According to r2SCAN, cleavage along the (111) plane of lead telluride (space group Fm-3m, #225) (fracture surfaces ending in Te and Pb layers respectively, originally 1.89 Å apart) has a decohesion stress at 1.05 Å opening without atomic relaxation of 9.95 GPa, a decohesion stress at 1.4 Å opening without atomic relaxation of 8.89 GPa, a decohesion stress at 1.9 Å opening without atomic relaxation of 6.08 GPa, a decohesion stress at 2.6 Å opening without atomic relaxation of 2.92 GPa and a decohesion stress at 3.6 Å opening without atomic relaxation of 1.01 GPa.
At the rev-vdW-DF2 level, an ordered monolayer of the alkyne C6H10 (R-C≡CH → RCC* + ½ H2, R = butyl) on bare NiAl(110) (3.46 molecules per nm², 2 per cell) (remark: not checked against measurements) shows an energy of reaction per attached molecule starting from the unfunctionalised substrate and the gas (negative if downhill) of -1.45 eV, a grafting energy per unit area from the vapour onto the ungrafted surface (negative = favourable) of -5.0 eV/nm² and a substrate workfunction (WF) before SAM deposition of 4.91 eV.
According to HSE06 ΔSCF on r2SCAN geometries, the C<sub>B</sub>–Mg<sub>B</sub> complex in boron nitride (space group F-43m, #216) (charge 0, atom: C with 4 N at 1.43 to 1.53 Å, part of the defect) (remark: such values missed their lab check) has a C 1s XPS chemical shift vs. C on the N site (q = -1) of 9.14 eV.
According to G0W0@ωB97X-D3(BJ)//ωB97X-D3(BJ), gaseous ZnEt(SiMe3) (name: ethyl(trimethylsilyl)zinc) (remark: not checked against measurements) has an E<sub>B</sub> of occupied level 14 (numbered from the HOMO, degenerate levels grouped) of 21.8 eV, an E<sub>B</sub> of occupied level 15 (numbered from the HOMO, degenerate levels grouped) of 22.7 eV and an E<sub>B</sub> of occupied level 16 (numbered from the HOMO, degenerate levels grouped) of 23.5 eV.
According to rev-vdW-DF2, Al(CH<sub>3</sub>)<sub>2</sub>Cl on Al<sub>3</sub>Ta(110) with Al termination and an I precoverage of 5.7 per nm² (lateral cell area: 1.4 nm²) (remark: this method missed its lab check on clean surfaces; it binds differently on the clean surface) has an adsorption energy relative to that on the clean surface (positive = destabilized) of 0.50 eV.
According to HSE06, the Al<sub>Sn</sub>–In<sub>Sn</sub> complex in rutile tin dioxide (global-minimum configuration found for each charge state) (remark: the supercell may bias an open shell's anisotropy; not checked against measurements) has a variation in defect formation energy with Fermi level at the top of the valence band, charge state -1, isotropic volume change of -1.5% of -50 meV, a variation in defect formation energy with Fermi level at the top of the valence band, charge state -1, isotropic volume change of +1.5% of 41 meV, a change in defect formation energy at -2% biaxial strain in the (001) plane for charge state -1, with the Fermi level at the VBM of -28 meV, a change in defect formation energy at +2% biaxial strain in the (001) plane for charge state -1, with the Fermi level at the VBM of -6 meV, a formation energy relative to the unstrained crystal at -1% strain under [100] uniaxial stress, charge -1, Fermi energy at the valence band edge of 0 meV and a formation energy relative to the unstrained crystal at +1% strain under [100] uniaxial stress, charge -1, Fermi energy at the valence band edge of 3 meV.
According to r2SCAN-D4//ωB97X-D3(BJ), the gas-phase abstraction Rh(Me-amd)(CO)2 + Br → Rh(CH3NC(CH2)NCH3)(CO)2 + HBr (Me-amd: N,N'-dimethylacetamidinate) (remark: the same calculation in ωB97M-V missed its lab check on transition metals' reaction enthalpies) has an enthalpy of reaction at 298 K of 12.7 kJ mol⁻¹.
According to ωB97M-V/SMD//B3LYP-D4 with no outer waters, the aqueous conversion of [RuO3(C2H5NO2)(H2O)] (trigonal bipyramidal, triplet, ligand bound by 1 amine N, protonated at carboxyl O) to [RuO2(C2H4NO2)(OH)(H2O)] (octahedral, singlet, ligand bound by 1 amine N and 1 carboxyl O) (balanced by liquid water; ligand, in any protonation state: glycinate) (remark: not checked against measurements) has a standard free energy change ΔG° at 25 °C of 13.9 kJ mol⁻¹.
According to r2SCAN ΔSCF, a Ga atom (with a share of the trapped electrons; neighbours O at 1.90, 1.98 and 1.98 Å; nearest metal Zn at 2.42 Å; 1.75 Å from the defect) at an O vacancy with one H 2.2 Å away (charge -1; as H on metal; the missing O was bonded to 1 In, 1 Ga and 2 Zn; the metals nearest to the vacant site are Ga at 1.7 Å, Zn at 1.8 Å, Zn at 2.3 Å, In at 2.4 Å and Zn at 2.9 Å) in InGaZnO<sub>4</sub> (amorphous, quench rate = 3 K/ps) (remark: not checked against measurements; a learned potential made the glass; metals trap two of the electrons, and in HSE06 such forms are almost never as stable as charge +1; without the cell's charged background, about 0.2 eV higher per unit of positive charge) has an E<sub>B</sub>(Ga 2p) − ⟨E<sub>B</sub>(Ga 2p, defect-free film)⟩ of -0.33 eV.
At the r2SCAN level, an O atom (bonded to 1 In, 1 Ga and 1 Zn; 2.47 Å from the defect) at an O vacancy holding two H (charge 0; as two H on metals; the missing O was bonded to 2 Ga and 1 Zn; nearest metals Zn at 1.7 Å, Ga at 1.9 Å, Ga at 2.1 Å, Ga at 3.1 Å and Zn at 3.3 Å) in a-In–Ga–Zn–O with cation ratio In:Ga:Zn = 1:2:1 (remark: such values missed their lab check; a learned potential made the glass) shows a ¹⁷O NMR quadrupolar coupling parameter C_Q of 5.49 MHz and an EFG asymmetry parameter η of 0.10.
According to r2SCAN+rVV10//rev-vdW-DF2, solid Ga2(C11H23NO3)2(Me)2 (C11H23NO3 has SMILES COCCN(CC(C)(C)[O-])CC(C)(C)[O-]) (molecular crystal (hypothetical), prototype: Al analogue, space group: P-1, f.u. per primitive cell: 1) (remark: the same calculation in rev-vdW-DF2 missed its lab check on differences between like compounds; melting and decomposition are ignored) has a common logarithm of the equilibrium vapor pressure in Pa at 25 °C of -12.0, a common logarithm of the equilibrium vapor pressure in Pa at 175 °C of -1.9, a common logarithm of the equilibrium vapor pressure in Pa at 225 °C of 0.2, a common logarithm of the equilibrium vapor pressure in Pa at 275 °C of 1.9 and a temperature at which the vapour pressure of the solid reaches 1 Torr of 555 K.
According to PBEsol, a (110) BaTiO<sub>3</sub>/BaZrO<sub>3</sub> perovskite SL (layers alternately 1 and 1 cation planes thick, unstressed cell, SG P4mm) (remark: not checked against measurements) has a lowest Γ-point optical phonon frequency (40-atom cell, no LO-TO splitting) of 80 cm-1 and a highest long-wavelength optical phonon frequency (40-atom cell, no longitudinal-transverse splitting) of 791 cm-1.
At the r2SCAN level, the C<sub>Al</sub>–C<sub>Al</sub> complex in corundum (aluminum oxide) (charge +4, Ci symmetry, local vibrational mode: the highest of 6, shared by the defect's C and C) (remark: its lab check passed, but had no case like this) shows a harmonic vibrational frequency shift on substituting ¹³C for both ¹²C atoms of the defect of -42.1 cm-1.
At the RPBE on rescaled r2SCAN geometries level, cleavage along the (111) plane of zirconium nitride (space group Fm-3m, #225) (fracture surfaces ending in N and Zr layers respectively, originally 1.32 Å apart) (remark: not checked against measurements) shows an ideal work of separation to form two surfaces relaxed with (1×1) periodicity of 4.92 J/m², an unrelaxed work of separation (both surfaces combined) of 8.21 J/m² and a peak cohesive stress in unrelaxed cleavage, approximated by the stress at r2SCAN's peak-stress opening of 48.4 GPa.
According to transition-state theory on HSE06-D3(BJ)//r2SCAN+rVV10, the reaction P(SiH3)3(g) → P(SiH3)2* + SiH3* (dissociative adsorption; the two halves go to facing atoms of two dimer rows) at whichever two nearby dimer atoms give the lowest path (bare Ge and bare Ge) on clean Ge(001)-2×1 (2.56 nm² cell) (remark: r2SCAN+rVV10 missed its lab check on barriers) has a common logarithm of the rate constant in s⁻¹ for the adsorbed reactant to cross the barrier at 300 °C of 9.3, a common logarithm of the rate constant in s⁻¹ for the adsorbed reactant to cross the barrier at 400 °C of 9.7 and a common logarithm of the rate constant in s⁻¹ for the adsorbed reactant to cross the barrier at 500 °C of 9.9.
According to DD-r2SCAN, the Si<sub>Ga</sub>–V<sub>Ga</sub> complex in 3C-gallium phosphide (global-minimum configuration found for each charge state) (remark: not checked against measurements) has a relaxation volume in charge state -2 with the Fermi level at the valence band maximum of -15.9 Å3, a relaxation volume of the defect with charge -2, electron chemical potential at the CBM of -10.1 Å3, a lowest (most negative or least positive) strain derivative of the formation energy among defect orientations, (001) biaxial tension, charge state -2, Fermi level at the valence band maximum of 87 meV/%, a largest (most positive) strain derivative of the formation energy among defect orientations, (001) biaxial tension, charge state -2, Fermi level at the valence band maximum of 111 meV/%, a dE_f/dε for uniaxial stress ∥ [110] (ε > 0 in tension, q = -2, E<sub>F</sub> = E<sub>VBM</sub>, min. over orientations) of 37 meV/% and a maximum strain derivative of the defect formation energy over orientations, uniaxial tension along [110], charge state -2, Fermi level at the VBM of 55 meV/%.
According to r2SCAN on r2SCAN+rVV10 geometries, an N atom (bonded to N and O) of intact adsorbed N2O on bare monoclinic HfO2(001) (coverage 0.95 per nm²) (remark: the surface is metastable, as it has a lower form) has a N Bader charge (ground state) of 0.23 e.
According to r2SCAN+rVV10, the band of the antisymmetric C-H stretch of CH3 bonded to O (4 modes per cell) at the reacting site after the step N-H* + Si(nPr)(OMe)3 → N-Si(nPr)(OMe)2* + MeOH on β-Si<sub>3</sub>N<sub>4</sub>(0001) functionalized with NH<sub>2</sub> at 6.0/nm² and NH at 6.0/nm² (A<sub>cell</sub> = 1.5 nm²) (remark: the product may have lower forms) has a ⟨d⟩ of the stretching bonds of 1.095 Å and a bond-projected interatomic force constant in Cartesian coordinates of 29.2 eV/Å².
At the rev-vdW-DF2 level, the reaction Hf(N(CH3)2)3Cp(NH)* → Hf(N(CH3)2)2Cp(NH)* + N(CH3)2* on Hf/N-terminated HfN(100) (remark: this method puts whole depositions too far uphill) shows a Δ<sub>r</sub>E for separately adsorbed species of -0.35 eV.
According to r2SCAN, an O atom (bonded to 2 Ga and 1 Zn; 2.91 Å from the defect) at an O vacancy (charge +2; the missing O was bonded to 3 Ga; nearest metals Ga at 1.8 Å, Ga at 2.2 Å, Ga at 2.5 Å, Zn at 2.9 Å and Zn at 3.8 Å) in Ga-Zn-O in the amorphous phase (Ga:Zn at. ratio 1:1) (remark: such values missed their lab check; a learned potential made the glass; includes a lasting rearrangement of the glass) has a ¹⁷O NMR quadrupolar coupling parameter C_Q of 3.60 MHz and an EFG asymmetry parameter η of 0.44.
At the PBEsol level, the band of the Hf-N stretch of N bonded to two C and Hf (mixed with the rock of CH3 bonded to N; 2 modes per cell) at the reacting site after the step N-H* + Hf(NMe2)4 → N-Hf(NMe2)3* + HNMe2 on (NH<sub>2</sub> + H)/AlN(10-10) at full coverage (one NH<sub>2</sub> atop each surface Al, one H atop each surface N) (A<sub>cell</sub> = 0.9 nm²) (remark: the product may have lower forms) shows a ⟨d⟩ of the stretching bonds of 2.056 Å.
At the HSE06 on r2SCAN geometries level, an O atom (bonded to 3 In and 1 Zn; 2.58 Å from the defect) at interstitial H (charge +1; as a hydroxyl; nearest metals In at 2.4 Å, In at 2.6 Å, Zn at 2.8 Å, In at 2.8 Å and In at 2.8 Å) in In-Zn-O in the amorphous phase (In:Zn at. ratio 5:1) (remark: such values missed their lab check; a learned potential made the glass) shows a ¹⁷O NMR quadrupolar coupling parameter C_Q of 3.16 MHz.
According to r2SCAN+rVV10, the reaction O-H* + O-PO(OMe)2* → (O)2PO(OMe)* + MeOH (later ligand exchange; following O-H* + PO(OMe)3 → O-PO(OMe)2* + MeOH; the grafted P is bonded to one O of the surface) on non-crystalline SiO<sub>2</sub> bearing 4.1 surface OH groups per nm² (lateral cell size 1.45 nm²) (remark: not checked against measurements; one patch of a glass that a learned potential made) has a reaction energy to the separated products of 0.86 eV, a reaction energy to the infinitely separated products, at the most favorable site found of 0.71 eV, a reaction energy to the bound products, pre-desorption of 0.48 eV and a desorption energy of the gas-phase product of 0.38 eV.
At the PBEsol on r2SCAN geometries level, a primary Ga recoil in gallium antimonide (space group F-43m, #216) (single 24.8 eV recoil along [-1 0.15 0.55] in a 144-atom cell at 0 K, 4-fold Sb coordination, launched 46° from the vector to a bonded neighbour, initial line of flight passing 1.2 Å from the Sb atom 4.9 Å ahead) (remark: not checked against measurements; the atoms were still rearranging at a trajectory's end) shows a stored defect energy after relaxation of 1.22 eV.
According to r2SCAN on HSE06 geometries, the Li<sub>Ga</sub>–Mn<sub>Ga</sub> complex in wurtzite gallium nitride (charge -2, spin 2, about Cs symmetry, nucleus: Ga with 4 N at 1.89 to 1.96 Å, 3.15 Å from the atom with the most spin, mean of 2 alike) (remark: the isotropic part lacks core polarization; in a test radical the isotropic part was over 25% off the all-electron value) has a ⁶⁹Ga isotropic hyperfine coupling of 39.5 MHz and an axial hyperfine coupling constant b of ⁶⁹Ga (with A∥ = a + 2b) of 1.88 MHz.
At the HSE06 on r2SCAN geometries level, an In atom (bonded to 6 O and 1 H; to 6 O without the defect; 2.37 Å from the defect) at interstitial H (charge -1; as H on metal; nearest metals In at 1.8 Å, In at 2.1 Å, In at 2.4 Å, Zn at 3.0 Å and Zn at 3.1 Å) in In-Zn-O in the amorphous phase (In:Zn at. ratio 2:1) (remark: such values missed their lab check, which had only other elements; a learned potential made the glass; usually not the lowest form at this charge; the sign means little, as η is near 1) shows an indium-115 quadrupolar coupling C_Q of -156 MHz.
At the HSE06 + one-dimensional multiphonon theory level, Zn on Ti's site in tetragonal SrTiO3 (space group I4/mcm) (net spin 1 μB at charge -1 and 0 μB at charge -2) (remark: one charge is never the lowest (negative U); depends on the cell's size; may include a distortion of the host itself; from an extrapolated curve; other routes probably dominate; such values missed their lab check badly, and real capture can be far faster) shows a hole trapping cross-section at 300 K, direct multiphonon mechanism, trap charge -2 before capture of 1.8e-16 cm², a hole trapping cross-section at 150 K, direct multiphonon mechanism, trap charge -2 before capture of 1.8e-17 cm², a hole trapping cross-section at 450 K, direct multiphonon mechanism, trap charge -2 before capture of 5.4e-16 cm², a direct multiphonon rate coefficient for hole capture at T = 300 K into the defect with initial charge q = -2 of 1.2e-09 cm³/s and an activation energy of the hole capture cross section near 300 K for charge state -2 of 0.08 eV.
According to binary-encounter-Bethe (BEB) theory on Hartree-Fock orbitals with an ωB97M-V threshold, gaseous NI3 (name: nitrogen triiodide) (remark: this method missed its lab check) has a peak electron-impact TICS of 17.0 Å².
According to harmonic transition-state theory on rev-vdW-DF2, Ti(CH<sub>3</sub>)Cl<sub>3</sub>(ads) → Ti(CH<sub>2</sub>)Cl<sub>3</sub>(ads) + H(ads) on Al<sub>3</sub>Ti(110) (Al termination, Cl precoverage 10.0 nm⁻²) (lateral cell area: 1.4 nm²) (remark: this method missed its lab check on clean surfaces' barriers; the surface itself rearranges; an adsorbed state may be short-lived; the layer has a lower arrangement that the search missed; the layer rearranges into a higher form than its reference, and a lower one may exist; may include a further rebuilding of the surface; a lower path may have been missed; may be too fast, as any rise to the separated fragments isn't counted) has a base-10 logarithm of the forward reaction rate constant in s⁻¹ at 200 °C of -11.2, a base-10 logarithm of the forward reaction rate constant in s⁻¹ at 300 °C of -7.3 and a base-10 logarithm of the forward reaction rate constant in s⁻¹ at 400 °C of -4.5.
At the r2SCAN+rVV10 level, single P atom on free-standing 1H-MoS<sub>2</sub> (monolayer), two S vacancies, one per face, at the shortest possible distance (at the point of landing) shows a separation from the middle plane of the host sheet of 1.46 Å, a Bader charge q on the P atom of -0.49 e, a site-projected magnetic moment of P inside its PAW sphere of 0.17 Bohr magnetons, a shortest guest–sheet P–Mo distance of 2.34 Å, a maximum displacement magnitude u<sub>max</sub> among sheet atoms of 0.23 Å and a net spin magnetisation of 1 Bohr magnetons.
At the r2SCAN+rVV10 level, a single Co adatom at a close-packed step of Au(100) shows an E(step foot) − E(terrace) of -0.218 eV.
According to r2SCAN, a self-supporting film (orientation (11-20), thickness 0.65 nm) of molybdenum phosphide (space group P-6m2, #187) (thickness: 4 atomic layers, top-side adsorbate: ordered F at 5.6 atoms/nm², temperature: 300 K, transport direction: [0001]) (remark: not checked against measurements; very sensitive to the Fermi level) has a Sharvin conductance per unit width of 5.77 G₀/nm, a ballistic conductance per unit cross-sectional area of 0.690 ×10¹⁵ S/m², a ballistic G/A as a fraction of the bulk value of 0.940, an electrical conductivity normalized to the bulk value for the same constant relaxation time of 0.612 and a ballistic conductance relative to the clean film along the same crystal direction of 1.24.